{"compound": "MoMn2Al5", "space_group": "I4/mmm", "method": "SevenNet-l3i5 (machine-learned potential)", "atomic volume [Å³ per atom]": 13.9}
{"compound": "Co3RuAg6Cu6", "space_group": "Pm", "method": "r²SCAN", "remark": "doubtful", "atomic volume [Å³ per atom]": 13.9}
{"compound": "MgCdHgTe3", "space_group": "C222_1", "method": "SG4", "remark": "without LO-TO splitting", "top zone-centre optical mode [cm^-1]": 254}
{"compound": "NaTaF6", "space_group": "R-3m", "method": "PBEsol", "absorption edge at α = 10 μm⁻¹ [eV]": 6.485, "reflectivity at 589 nm [%]": 3.799, "real refractive index (589 nm)": 1.484, "k at 589 nm": 0.000, "real refractive index (193 nm)": 2.134, "k at 193 nm": 0.072}